hydroxylated α-cristobalite SiO2(101) (single silanols, 4.9 OH/nm²), band of the rock of CH3 bonded to Si (mixed with the antisymmetric Si-C stretch of CH3 bonded to Si; the 3rd highest in wavenumber of 3 such; one mode per cell) at the reacting site before the step O-SiMe3* + WF6 → O-WF5* + SiMe3F (earlier: SiMe3(NMe2) binds at O-H and loses NMe2 as HNMe2), A_cell = 1.6 nm²
functional: r²SCAN+rVV10
remark: such values missed their lab check in r2SCAN+rVV10
ν̃_harm: 694 1/cm
ω_harm (D in place of H): 558 1/cm

monoclinic HfO2 (P21/c), N on O's site next to Ta on Hf's site, in its lowest form at each charge
functional: DD-r²SCAN
remark: not checked against measurements
relaxation volume ΔV_rel of the 0 charge state: -2.0 Å^3
formation energy sensitivity to equibiaxial tensile strain in the (001) plane for the defect with charge 0, ∂E_form/∂ε: 64 meV/%
slope of defect formation energy vs. axial tensile strain, uniaxial stress in the [100] direction, q = 0: 12 meV/%